Calculated properties

| formula | system | method | remark | result |
|---|---|---|---|---|
| Hacac adsorbed on Ru(10-11) | Hacac: acetylacetone (enol) | rev-vdW-DF2 | this method missed its lab check on binding energies | harmonic Gibbs free energy of adsorption at 10 Pa and 200 °C -0.65 eV; harmonic Gibbs free energy of adsorption at 10 Pa and 300 °C -0.33 eV; harmonic Gibbs free energy of adsorption at 10 Pa and 400 °C -0.02 eV |
| amorphous In-Ga-Zn-O (In:Ga:Zn = 10:1:1) | O atom (neighbours Zn at 1.98 Å (which has 5 O), In at 2.13 Å (6 O), In at 2.15 Å (6 O), In at 2.22 Å (7 O)), sample 3, generated by quenching, no defect introduced, smeared by 1 eV, energy axis anchored to the peak position measured for ZnO | r2SCAN with half a core hole | such values missed their lab check; a learned potential made the glass | onset energy of the oxygen K-edge NEXAFS spectrum at the 0.25 Mb level 531.53 eV; absorption-weighted mean photon energy ⟨E⟩ at the O K edge from 528 to 548 eV 538.79 eV; energy position of peak 1 of 2 in the O K-edge X-ray absorption near-edge structure 533.9 eV; photon energy of O K-edge absorption peak 2 of 2 539.5 eV |